Simulation summary

Crystal & Symmetry & System & Theory & Average DOS within approximately ±0.2 eV of the Fermi level [states/eV per atom] & Strain energy E$_s$ [meV atom⁻¹] & Mean in-plane stress (negative in compression) [GPa] \\
\hline
lanthanum platinum arsenide LaPtAs & I4$_1$md & +3% biaxial strain in (110), no Poisson relaxation & r2SCAN & 0.423 & 30.85 & 6.679 \\